Computed values

Crystal, Symmetry, System, Method, Remark, Result
tetragonal (P42/nmc) HfO2 with La on 6.25% of the cation sites and Nb on 6.25% of the cation sites, -, "clamped to the polar phase's (001) plane at 0% biaxial strain, in its own lowest orientation, one quasi-random Hf28La2Nb2O64 cell", r2SCAN+rVV10, "the tetragonal cell is distorted, and is tetragonal only on average", crystal density 9.933 g cm⁻³; effective frequency of the polar lattice vibrations 161 1/cm
MoO(CH3)Cl3/Mo(111), -, -, rev-vdW-DF2, "this method missed its lab check; some starts fell apart, so it may be short-lived", "ΔEf (vs. Mo(s), CH4(g), HCl(g), H2O(g), H2(g)) -6.10 eV"
gas-phase reaction Ge(vinyl)4 → GeH(vinyl)3 + C2H2, -, -, ωB97M-V//PBE0-D3(BJ), not checked against measurements; a lower saddle may have been missed, "ΔH^‡(298 K), single step 363.6 kJ/mol; Gibbs free energy of activation at 298 K and 1 bar (one step) 363 kJ/mol; Gibbs free energy of activation at 500 K and 1 bar (one step) 363 kJ/mol; Gibbs free energy of activation at 700 K and 1 bar (one step) 362 kJ/mol"
monoclinic O2Zr, #14, "complex of O-site Cl and a missing O atom, charge -2, spin 1/2, on the O site with 4 Zr at a mean 2.21 Å and the O site with 3 Zr at a mean 2.09 Å, about C1 symmetry, nucleus: Zr with 6 O at 2.10 to 2.30 Å, with the most spin", DD-PBE0 on HSE06 geometries, -, Voronoi spin population of the atom 0.227 electrons
tetragonal BaO3Ti, #99, Ba-site Ru, G0W0@r2SCAN + r2SCAN relaxation energies, the perfect host is probably unstable at 0 K; less sure for a partly filled d or f shell; a charge may not be stable; the host's gap is unsure; not converged with the cell's size; not checked against measurements, (-/2-) defect level above the top of the valence band 3.13 eV
gaseous MoBr3, -, name: molybdenum tribromide, ωB97X-D3(BJ), -, net Hirshfeld charge on the Mo atom 0.47 e; Hirshfeld charge per Br atom -0.15 e; Hirshfeld spin population ρ_spin(Mo) 2.71; Hirshfeld spin population on each Br atom 0.10
zinc-blende InP, F-43m, "Fe on In's site, charge -1, 4 unpaired electrons, no free-carrier scattering, 1e20 defects/cm³", r2SCAN + T-matrix and Boltzmann transport, this method missed its lab check on dopants that give free carriers; leaves out scattering by the defect's spin or reorientation, average phonon-defect scattering rate at 0.5 THz due to the mass difference only 0.013 ns⁻¹; average phonon-defect scattering rate at 1 THz due to the mass difference only 0.26 ns⁻¹; average phonon-defect scattering rate at 1.5 THz due to the mass difference only 2.0 ns⁻¹; average phonon-defect scattering rate at 2 THz due to the mass difference only 12 ns⁻¹; average phonon-defect scattering rate at 3 THz due to the mass difference only 59 ns⁻¹
a-CaMgSi2O6, -, "reaction Ca-O + H2O → Ca-OH + H-O of one molecule with one Ca-O bond, at one 2.27 Å bond picked as typical, with the attacked Ca bonded to 6 O, and the leaving O to 1 Si and 2 Ca at angles of 117° and 135° to the bond, at the transition state", r2SCAN+rVV10, a learned potential made the glass; other bonds change too; the attacked bond doesn't fully break, q_Bader(attacked Ca) 1.60 e; Bader charge q(O) of the leaving atom -1.45 e; Bader charge q of the O from the incoming molecule -1.38 e; AIM charge on the hydrogen atom being transferred 0.62 e